H/Ru(11-20) (hcp Ru) at 7.5 H atoms/nm² after random deposition and annealing, ensemble average over 2 supercells, each 80 Å² in surface area | LAK + Boltzmann transport (remark: the same calculation in r2SCAN missed its lab check) | diffuseness 1 - p of electron scattering (share of drift momentum lost, 0 if specular): 0.746 | added resistivity times thickness per surface of a thick film (averaged over current directions): 5.73 μΩ cm nm | added resistivity times thickness per surface of a thick film (current along [0001]): 3.05 μΩ cm nm | added resistivity times thickness per surface of a thick film (current along [1-100]): 8.41 μΩ cm nm
amorphous In-Ga mixed oxide with a molar In-to-Ga ratio of 2:1, O atom (neighbours Ga at 2.04 Å (which has 6 O), In at 2.12 Å (5 O), In at 2.19 Å (6 O), In at 2.26 Å (7 O)), quenched, defect-free, sample ID 2 | LAK ΔSCF on r2SCAN geometries (remark: not checked against measurements; a learned potential made the glass) | core-level O 1s binding-energy shift (relative to its element's mean in the defect-free film): 0.48 eV
BF3 on Si(100)-(2×1) bearing an OH–H pair on every dimer in the same-side (non-alternating) arrangement along the row, undissociated, 0.85 molecules/nm² | r2SCAN+rVV10 | deformation energy of the surface: 0.22 eV | deformation energy of the adsorbate: 1.13 eV | interaction energy of the deformed adsorbate and surface: -2.30 eV | nonlocal dispersion term of the adsorption energy: -0.19 eV | zero-point energy change on adsorption: 0.02 eV | highest harmonic wavenumber of the adsorbate: 1258 cm-1
low-density a-InGaZnO4 (ρ = 4.75 g/cm³), H atom (neighbours Ga at 1.59 Å (which has 3 O), In at 2.25 Å (4 O); nearest O at 2.66 and 2.77 Å) at an O vacancy holding one H (charge 0; as H on metal; the missing O was bonded to 2 In and 1 Ga; nearest metals Ga at 1.6 Å, In at 2.3 Å, In at 3.2 Å, Ga at 3.3 Å and In at 3.6 Å) | HSE06 on r2SCAN geometries (remark: a learned potential made the glass; this form is never the stable one in HSE06) | net s spin on the atom (in its PAW sphere): 0.002 electrons
interfacial Cu in the Ru(0001)/N-TiN(111) coincidence interface (N-terminated TiN), one solute per 1.01 nm² of interface, lattice-matched at 16:13 surface cells with a 13.9° twist, mismatch strain of 0.3% and 0.3% taken up by TiN | r2SCAN (remark: not checked against measurements; an idealized interface, with no sites tried inside the TiN) | segregation energy from a substitutional site in bulk Ru (negative if bound) (most stable site): -0.79 eV
transition state for diffusion of H into the Si-terminated C54-TiSi2(111) surface, axes a < b < c, the most weakly bound atom of an adsorbed layer of 10.3 H atoms/nm² (7 per cell), with the others left on the surface, between its most stable site up to 2.15 Å deep and that 2.15 to 4.3 Å deep | rev-vdW-DF2 (remark: the clean surface is partly reconstructed; the layer reconstructs the surface, and other reconstructions may be lower) | largest displacement of a host atom (in the cell, from all its H atoms together): 1.15 Å | strain energy of the host lattice (in the cell, from all its H atoms together): 1.48 eV
the reaction CN* → C* + N* on Rh(111) precovered with 4.0 C per nm², 1.01 nm² cell | r2SCAN+rVV10//rev-vdW-DF2 (remark: not checked against measurements; the layer rearranges into a higher form than its reference, and a lower one may exist; the slab's lower magnetic state isn't used) | reaction energy (each species adsorbed separately): 0.25 eV
gaseous PdCp2 | ωB97M-V//PBE0-D3(BJ) (remark: a ground state's spin is unsure) | ground-state spin multiplicity: 3
monoclinic HfO2 (P2_1/c), Nb-C pair (NbHf–CO), charge -1, at a 4-fold site of O, C1 symmetry, local vibrational mode: the only one, mainly a stretch of Nb-C | PBEsol at r2SCAN's lattice (remark: its lab check passed, but had no case like this) | harmonic wavenumber: 887 cm-1
β-Si3N4, substitutional Sb impurity at the N site (SbN), charge -1, spin 1/2, on the N site with 3 Si at a mean 1.74 Å, about Cs symmetry, nucleus: N with 3 Si at 1.71 to 1.73 Å, 4.51 Å from the atom with the most spin, mean of 2 alike | HSE06 (remark: this charge is never the stable one) | isotropic ¹⁴N hyperfine coupling a: 4.90 MHz | axial ¹⁴N hyperfine coupling b (A∥ = a + 2b): 0.32 MHz | quadrupole coupling eQVzz/h of ¹⁴N: -2.09 MHz | field-gradient asymmetry η: 0.24 | net spin on the atom (in its Voronoi cell): 0.008 electrons | net s spin on the atom (in its PAW sphere): 0.002 electrons
amorphous SiO2 with 4.1×10¹⁴ OH/cm², reaction [C2H3O2]* + Hf(MeCp)2Me(OMe) → Me* + [C2H3O2]Hf(MeCp)2(OMe) (Hf(MeCp)2Me(OMe) = methoxo(methyl)bis(methylcyclopentadienyl)hafnium) at a full inhibitor layer of acetic acid (bound by AcOH + OH* → C2H3O2* + H2O; 3.4 per nm²), less one molecule per cell,, surface cell area 1.45 nm² | r2SCAN+rVV10 (remark: an unconfirmed saddle; one patch of a glass that a learned potential made; the slab has a lower form) | reacting Hf-O distance at the transition state: 3.73 Å | reacting C-Si distance at the transition state: 2.48 Å | reacting Hf-C distance at the transition state: 2.43 Å | reacting O-Si distance at the transition state: 1.69 Å
amorphous WO3 with 4.1 OH per nm² (a model of tungsten's native oxide), reaction O-H* + Hf(OiPr)4 → O-Hf(OiPr)3* + iPrOH (Hf(OiPr)4 = tetraisopropoxohafnium), 1.46 nm² cell, gas at 10 Pa | transition-state theory on optB88-vdW//r2SCAN+rVV10 (remark: r2SCAN+rVV10 missed its lab check on sticking probabilities; an upper limit; no saddle was found; one patch of a glass that a learned potential made) | log10 of the reaction probability per collision (250 °C): 0.0
4-formula-unit perovskite SrTiO3 cell containing 1 Y in place of Ti and 1 H on interstitial sites, stress-free P1 cell, most stable ordering found, pseudocubic frame with a ≤ b ≤ c | PBEsol (remark: the same calculation in PBEsol on the r2SCAN+rVV10 structure missed its lab check) | optical permittivity along a: 5.34 | optical permittivity along b: 4.88 | optical permittivity along c: 4.89
amorphous Al2O3 with 7.2×10¹⁴ OH/cm², reaction O-H* + MoO2Cl2 → O-MoO2Cl* + HCl at a full inhibitor layer of acetylacetone (enol) (bound by Hacac + OH* → C5H7O2* + H2O; 3.6 per nm²), less one molecule per cell,, cell footprint 1.11 nm², gas pressure set to 10 Pa | transition-state theory on HSE06-D3(BJ)//r2SCAN+rVV10 (remark: not checked against measurements; from a constrained structure, not a true saddle; one patch of a glass that a learned potential made; the slab has a lower form; the top may be a constrained point on the way into the layer; with estimated vibrations) | log10 of the net rate per site in s⁻¹, ignoring competing reactions (250 °C): 0.4 | log10 of the net rate per site in s⁻¹, ignoring competing reactions (400 °C): 0.2 | log10 of the net rate per site in s⁻¹, ignoring competing reactions (550 °C): 0.2
4H-SiC (P63mc), Ti on Si's site, 4H polytype, charge -1, spin 1/2, on the quasi-cubic site of Si, about C1 symmetry, nucleus: Si with 4 C at 1.83 to 1.90 Å, 3.08 Å from the atom with the most spin, mean of 2 alike | PBEsol on HSE06 geometries (remark: not fully relaxed; sensitive to the k-mesh; rough, as it's sensitive to the k-mesh; the isotropic part lacks core polarization) | isotropic ²⁹Si hyperfine coupling a: -32.4 MHz | axial ²⁹Si hyperfine coupling b (A∥ = a + 2b): -0.67 MHz
c-BAs, substitutional Sb impurity at the B site (SbB), charge +2, atom: B with 4 As at 2.05 to 2.08 Å, 3.5 Å from the defect | HSE06 ΔSCF on r2SCAN geometries (remark: such values missed their lab check, which had only other elements) | core-level B 1s binding-energy shift (relative to the perfect crystal): 0.89 eV
wurtzite GaN alloyed with Li and Si at 12.5% and 25% of the cation sites, respectively, zero stress, one Ga30Si12Li6N48 special quasirandom structure (SQS) | r2SCAN (remark: not checked against measurements) | longitudinal sound speed along c at open circuit: 8.61 km/s
gas-phase cleavage of the parent ion HfI4⁺ into the fragment ion HfI3⁺ and atomic I | ωB97M-V//ωB97X-D3(BJ) (remark: not checked against measurements) | dissociation energy at 0 K: 1.62 eV
sulfur substituted for cobalt at the Σ11 (113)[1-10] symmetrical tilt grain boundary in fluorite-structured CoSi2, area per solute atom of 0.94 nm² | RPBE (remark: not checked against measurements; the solute relaxes over 1 Å off that site) | segregation energy from a substitutional site in bulk CoSi2 (negative if bound) (most stable site): -0.82 eV
bcc Fe, substitutional Be impurity (BeFe) | RPBE (remark: this method missed its lab check) | change in formation energy at a hydrostatic volume change of -1.5%: -21 meV | change in formation energy at a hydrostatic volume change of +1.5%: 14 meV | change in formation energy at -2% biaxial strain in the (110) plane: -43 meV | change in formation energy at +2% biaxial strain in the (110) plane: 16 meV | change in formation energy at -1% strain under uniaxial stress along [100]: -7 meV | change in formation energy at +1% strain under uniaxial stress along [100]: 1 meV
reaction AlH3(N(CH3)3)* → AlH2(N(CH3)3)* + H* on Al/Sc-terminated Al3Sc(111) precovered with 6.9 Cl per nm², supercell area of 1.16 nm² | rev-vdW-DF2 | Al-H distance in the transition state (breaking bond): 2.80 Å | magnitude of the transition state's imaginary frequency (rigid slab): 105 cm-1 | zero-point correction to the forward barrier: -0.05 eV
free pair of neutral helium and cadmium atoms, lowest-energy state found, with respect to the isolated atoms | scalar-relativistic r2SCAN (remark: not checked against measurements) | interaction energy (1.3 Å apart): 6.864 eV | interaction energy (1.4 Å apart): 4.846 eV | interaction energy (1.5 Å apart): 3.490 eV | interaction energy (1.6 Å apart): 2.558 eV | interaction energy (1.8 Å apart): 1.434 eV | interaction energy (2 Å apart): 0.833 eV
free pair of neutral nickel and xenon atoms, lowest-energy state found, with respect to the isolated atoms | scalar-relativistic Hartree-Fock (remark: not checked against measurements) | interaction energy (0.7 Å apart): 713.5 eV | interaction energy (0.8 Å apart): 437.1 eV | interaction energy (0.9 Å apart): 266.6 eV | interaction energy (1 Å apart): 164.5 eV | interaction energy (1.1 Å apart): 104.1 eV | interaction energy (1.2 Å apart): 67.75 eV
H-terminated Si(001)-(2×1) under −1.5% biaxial strain, neutral Sb atom on Si's site, cell area 2.29 nm² | r2SCAN+rVV10 | change in the cell's outward dipole (with Sb in the second atomic layer, from the slab with Sb in the ninth atomic layer): 0.43 e Å | change in the cell's outward dipole (with Sb in the top atomic layer, without that site's H, from the slab with Sb in the ninth atomic layer): 0.04 e Å